Simulation summary

Task: estimate the r2SCAN ΔSCF on r2SCAN+rVV10 geometries result for a surface Al atom (bonded to 3 N, and to C and Zn of the adsorbate; 1.7 Å below the adsorbate-free surface's top heavy atom; one of 2 alike) beside intact adsorbed ZnEt2 on AlN(0001), with three F for every four top Al atoms (coverage 1.00 per nm²) (remark: its lab check passed, but had no case like this; the slab has an unscreened polarization field; the slab's own field lowers the top's lines by roughly 0.55 eV against the substrate's; at best metastable, as a reacted form is lower; a bond of the surface opens).
Answer: Al 2p3/2 core-level shift with respect to the substrate line 0.14 eV and initial-state term of ΔEB(Al 2p3/2) relative to the substrate line 0.15 eV

Task: estimate the r²SCAN result for Sb on Al's site at the Sb core of the 90° Shockley partial in AlSb (aluminium antimonide) (F-43m, cubic) (Burgers vector 1/6⟨112⟩, line along ⟨110⟩, glide plane (111), core structure: glide set, with the double-period reconstruction, one defect per 17.5 Å of line) (remark: this method missed its lab check in Si).
Answer: dislocation binding energy of the defect with charge 0, positive if attractive 0.97 eV

Task: estimate the result of a mean-field microkinetic model on rev-vdW-DF2 (worse than guessing on published processes) for the Ru(cymene)(chd)/purge/HCOOH/purge sequence for thermal ALD of Ru on Ru(10-11) (doses: 10 Pa for 2 s then 100 Pa for 10 s, with 5 s purges, chd: 1,3-cyclohexadiene, cymene: p-cymene) (remark: this model missed its lab check; the model has no sink for the precursor's carbon, so any that stays limits growth; self-limited growth).
Answer: net number of Ru atoms deposited per unit area per cycle at 400 °C 0.75 atoms/nm²

Task: estimate the r2SCAN on r2SCAN+rVV10 geometries result for a Cl atom (bonded to In of the surface) of reacted SiH2Cl2 (split into ClH2Si (on P) and Cl (on In)) on bare (110) face of InP (coverage 0.68 per nm²) (remark: other products may be lower).
Answer: net Bader charge of the chlorine atom in the ground state -0.63 e, final-state Bader charge of Cl, including the core-hole charge 0.06 e and ΔN_Bader of the adsorbate (core-hole state minus ground state, overestimates charge transfer) 0.27